Crystal; Case; Method; Remark; Result
amorphous 1:3:6 indium-gallium-zinc oxide; O atom (bonded to 1 In, 1 Ga and 1 Zn at 1.82 to 2.16 Å), quenched structure 1, no defects; r²SCAN; "such values missed their lab check; a learned potential made the glass"; "quadrupole coupling C_Q of ¹⁷O 4.23 MHz; field-gradient asymmetry η 0.82"
pair of neutral Ne and Sc atoms in vacuum; lowest-lying state found, measured from the free-atom dissociation limit; scalar-relativistic PBE0; not checked against measurements; "interaction energy (0.125 Å apart) 10495.7 eV; interaction energy (0.15 Å apart) 7669.8 eV; interaction energy (0.2 Å apart) 4431.1 eV; interaction energy (0.25 Å apart) 2768.6 eV; interaction energy (0.3 Å apart) 1851.4 eV; interaction energy (0.35 Å apart) 1312.0 eV"
low-density amorphous InGaZnO4 (4.75 g/cm³); "H atom (of a hydroxyl; nearest O at 0.992 and 1.80 Å; its O has Ga at 1.92 Å (which has 4 O), In at 2.21 Å (5 O)) at interstitial H (charge -1; as a hydroxyl; nearest metals Ga at 2.5 Å, Zn at 2.7 Å, In at 2.8 Å, In at 3.1 Å and In at 3.1 Å)"; LAK on r²SCAN geometries; "such values missed their lab check, which had only other elements; a learned potential made the glass; metals trap two of the electrons, and in HSE06 such forms are almost never as stable as charge +1; includes a lasting rearrangement of the glass"; "quadrupole coupling C_Q of ²H 0.215 MHz; field-gradient asymmetry η 0.09"
rock-salt MgO supercell with 2 of its 16 Mg atoms replaced by Be; one quasi-random cell, (001) film at -2% biaxial strain, space group P1, pseudocubic axes a ≤ b, single domain at 0 K and fixed strain; GGA-PBEsol; "not checked against measurements; r2SCAN+rVV10 misses the rise in permittivity seen in real (Be,Mg)O films"; "permittivity between fields of ±1 MV/cm (normal to the film) 12.1; polarization induced by 1 MV/cm (normal to the film, in the stiffer sense) 0.98 μC/cm²; energy density stored at 1 MV/cm (normal to the film, in the stiffer sense) 0.49 J/cm³"